## Mo(PhEt)2 adsorbed on Mo(110), PhEt: ethylbenzene
rev-vdW-DF2 results
remark: this method missed its lab check on binding energies
harmonic free energy of adsorption at 10 Pa (200 °C): -0.86 eV
harmonic free energy of adsorption at 10 Pa (300 °C): -0.56 eV
harmonic free energy of adsorption at 10 Pa (400 °C): -0.27 eV